Simulation summary

crystal & case & functional & average Bader charge of Ba [e] & average Bader charge of Zr [e] & average Bader charge of O [e] \\
\hline
barium-doped tetragonal ZrO2 (space group P42/nmc) with Ba on 3.12% of its cation sites and compensating vacancies on 1.56% of its O sites & in-plane cell vectors of the polar phase's (001) plane scaled by 0% biaxial strain, own orientation of lowest energy, one special quasi-random Zr31BaO63 cell & r2SCAN+rVV10 & 1.53 & 2.69 & -1.35 \\